cubic Cr3TiN4 [Pm-3m]; PBEsol+SOC (remark: not the ground state); density of states N(E) averaged over approximately E_F ± 0.4 eV 0.649 states/eV per atom; max. atomic spin moment m_s 2.481 μ_B; magnitude of the largest atomic orbital magnetic moment 0.034 μ_B
orthorhombic Al4AgCuIr2 [C222]; PET-OMat-S (machine-learned potential); lowest zone-center optical phonon frequency (negative if imaginary) 86.76 cm^-1
trigonal Zr3MoSTe7 [P3m1]; r2SCAN+rVV10; density of states N(E) averaged over approximately E_F ± 0.4 eV 0.431 states/eV per atom
Pb2CdSnSe4 [R3m], +1.6% uniaxial strain along [0001]; SCAN+rVV10; volume per atom 27 Å³ per atom
La4Pd3O8 [I4/mmm], +0.8% biaxial strain in the (001) plane; r2SCAN+SOC; density of states N(E) averaged over approximately E_F ± 0.4 eV 0.150 states/eV per atom
cubic CaSrGe [F-43m]; DFT (r2SCAN); ρ_calc 3.252 g/cm³; average nearest-neighbor distance ⟨d_NN⟩ 3.215 Å; cell parameter a 7.424 Å; ⟨d⟩ from the Ge site to its 8 NNs 3.215 Å
orthorhombic CuRhIrTi [Pmmm]; PET-OMAD-S (machine-learned potential); formation energy from the elements -0.6 eV atom⁻¹
tetragonal MgCu2I4 [I-42m]; MACE-MPA-0 (machine-learned potential); volume per atom 34 Å³ per atom
cubic PdInF3 [Pm-3m]; DFT (r2SCAN); theoretical band gap 0.0 eV
orthorhombic BeMg2STe2 [Imm2]; hybrid DFT (HSE06); volume per atom 26 Å³ per atom
monoclinic ordered Ta0.5Nb2.5N5 [Cm]; DFT (r2SCAN); formation energy from the elements -1.1 eV atom⁻¹
Pd2CuAl3 [P-3m1]; hybrid DFT (HSE06); formation energy from the elements -0.8 eV atom⁻¹